1. Pd3Cu3Au2 in Pmmm: DFT-r2SCAN calculated E_g (with SOC) 0.00 eV
2. Er2MgGe2 in P4/mbm: DFT-r2SCAN bare intraband plasma frequency ħω_p 2.81 eV, minimum unscreened plasma energy over polarizations 2.46 eV, lowest plasmon energy 15.12 eV, fraction of incident sunlight absorbed by an opaque specimen 53 %, daylight transmittance of a 10 nm film 22 %, width of the photon-energy range with hyperbolic dispersion 0.00 eV
3. RbLuHgTe3 in Cmcm: r2SCAN+rVV10 mean net atomic charge of Rb from Bader analysis 0.80 e, mean net atomic charge of Lu from Bader analysis 1.84 e, mean net atomic charge of Hg from Bader analysis 0.01 e, mean net atomic charge of Te from Bader analysis -0.88 e
4. Nb4AlC2As in P-6m2: DFT-r2SCAN closest Nb–C contact distance 2.19 Å, closest Nb–As contact distance 2.65 Å, closest Nb–Al contact distance 2.87 Å
5. TiVO4 in C222_1: DFT-HSE06 calculated band-gap energy 1.57 eV
6. Sr4CaO5 in I4/m: DFT-r2SCAN V_zz(Sr) 2.65 ×10²¹ V/m², asymmetry parameter of the electric field gradient at Sr 0.47, modulus of the strontium nuclear quadrupole coupling e²Qq/h 19.5 MHz, max. NQR freq. (Sr) 3.19 MHz, V_zz(Ca) 1.78 ×10²¹ V/m², asymmetry parameter of the electric field gradient at Ca 0.00
7. Cu2PtSn in Pmmn: DFT-r2SCAN width of the photon-energy range with hyperbolic dispersion 0.00 eV, ⟨ε_2^inter⟩ (800–2500 nm) 24
8. La2Mg3Cu9 in C222: DFT-r2SCAN mean Bader atomic volume of lanthanum 21.2 Å^3, mean Bader atomic volume of magnesium 6.2 Å^3, mean Bader atomic volume of copper 19.0 Å^3
9. VMoRuPt in Pmmm: DFT-r2SCAN partial DOS of V 3d states at E_F per eV and V atom 1.04, partial DOS of Mo 4d states at E_F per eV and Mo atom 0.74, partial DOS of Ru 4d states at E_F per eV and Ru atom 0.60, partial DOS of Pt 5d states at E_F per eV and Pt atom 0.21
10. HfTaMn in Imma: DFT-r2SCAN modulus of the tantalum nuclear quadrupole coupling e²Qq/h 551 MHz, max. NQR freq. (Ta) 107 MHz, V_zz(Mn) -1.92 ×10²¹ V/m², asymmetry parameter of the electric field gradient at Mn 0.52, modulus of the manganese nuclear quadrupole coupling e²Qq/h 15.3 MHz, max. NQR freq. (Mn) 4.38 MHz
11. C18H8N2 in P2_1/c: r2SCAN+rVV10 electron effective mass for density of states calculations 7.1 m0, N_C (300 K) 4.7e+20 cm⁻³, energy of the next conduction band above the lowest one 0.00 eV, hole effective mass m_p* 7.9 m0, m_dh* 9.7 m0, valence-band effective DOS at 300 K 7.6e+20 cm⁻³
12. C10H14B2Cl4CuN2O4 in P-1: r2SCAN+rVV10 cell volume per atom 10.6 Å3/atom
13. Sc6Pd5Au in Cmmm: DFT-r2SCAN width of the photon-energy range with hyperbolic dispersion 0.00 eV, ⟨ε_2^inter⟩ (800–2500 nm) 8.5
14. Rb3BiNp2Te6 in C2/m: r2SCAN+rVV10 V_zz(Bi) -9.44 ×10²¹ V/m², asymmetry parameter of the electric field gradient at Bi 0.35, modulus of the bismuth nuclear quadrupole coupling e²Qq/h 96.4 MHz, max. NQR freq. (Bi) 15.9 MHz
15. CuAuSe2S2 in P2_1/m: DFT-HSE06 calculated lowest direct bandgap 1.45 eV, calculated E_g (with SOC) 0.92 eV, calculated lowest direct energy gap with spin–orbit effects 1.49 eV
16. Ca2YScTe4 in P2/m: r2SCAN+rVV10 density of states at the Fermi energy including spin-orbit interaction 0.49 per eV per atom